Simulation summary

r2SCAN with semicore states predicts that an In atom (bonded to 5 O at 2.05 to 2.64 Å) in low-density amorphous InGaZnO$_{4}$ (5.24 g/cm³) (quenched structure 4, no defects) (remark: such values missed their lab check, which had only other elements; a learned potential made the glass; the sign means little, as η is near 1) has a C_Q(¹¹⁵In) of -235 MHz.